First-principles data

formula & symmetry & case & theory & result \\
\hline
AlN & P6$_3$mc, no. 186 & ordered alloy formed by replacing 1 out of every 8 N atoms with Si, wurtzite structure, neutral Al8N7Si cell of symmetry P3m1 & RPBE & mean lattice constant a (of the host's cell) 3.245 Å; mean lattice constant c (of the host's cell) 5.274 Å \\
GaN & P6$_3$mc, no. 186 & ordered alloy formed by replacing 1 out of every 8 Ga atoms with Cd, wurtzite structure, neutral Ga7CdN8 cell of symmetry P3m1 & RPBE & mean lattice constant a (of the host's cell) 3.284 Å; mean lattice constant c (of the host's cell) 5.397 Å \\
Si & Fd$\bar{3}$m, no. 227 & ordered alloy formed by replacing 1 out of every 8 Si atoms with As, neutral Si7As cell of symmetry P-43m & RPBE & mean lattice constant a (of the host's cell) 5.522 Å \\
GaAs & F-43m & ordered alloy with Cd on 1 of 8 Ga sites, neutral Ga7CdAs8 cell of symmetry F-43m & RPBE & mean lattice constant a (of the host's cell) 5.858 Å \\